First-principles data

DFT (PBE) gives Fe₃Mo in Fm3̄m (remark: doubtful) an alloy formation energy referenced to the Im3̄m phases of molybdenum and iron of 59.03 meV per atom.